AlGaBN3 in Cm, No. 8, at 4 GPa by DFT-LDA → m_h* (harmonic average over directions) 0.835 m_0
ordered Hg0.5Zn0.5Se in P63mc, No. 186 by DFT (r2SCAN) (remark: doubtful: the gap is so narrow that the bands may be inverted) → m_h* (harmonic average over directions) 0.085 m_0
MgCd2HgTe4 in Pm by DFT (PBEsol) → m_h* (harmonic average over directions) 0.174 m_0
ordered Ge0.2Si0.8C in I-4, No. 82, -3% uniaxial strain along [110], other dimensions held by DFT (PBEsol) → m_h* (harmonic average over directions) 0.487 m_0, uniaxial stress (tension positive) -14.27 GPa
Li2S in Fm-3m, on the lattice of Li2Se by PBE+D4 → m_h* (harmonic average over directions) 0.772 m_0, Hill shear modulus 25.45 GPa, polycrystalline Young's modulus (Hill) 55.07 GPa, elastic stiffness c11 62.21 GPa, elastic stiffness c12 1.82 GPa
Mo2W2S7Se in P3m1, No. 156, -1% biaxial strain in the (0001) plane by PBE+D3(BJ) → m_h* (harmonic average over directions) 0.925 m_0, strain energy per atom 3.386 meV atom⁻¹, average in-plane stress (σ_xx + σ_yy)/2 (tensile > 0) -2.954 GPa
ordered AlSe0.5S0.5, atomically thin sheet by DFT-LDA → m_h* (harmonic average over directions) 2.277 m_0
Bi2YO4Cl in P4/mmm, No. 123 by DFT-LDA (remark: doubtful) → m_h* (harmonic average over directions) 1.015 m_0